With hybrid DFT (HSE06), we obtain for CuBe2GaTe4 (space group I-42m) an E_form of -0.4 eV/atom.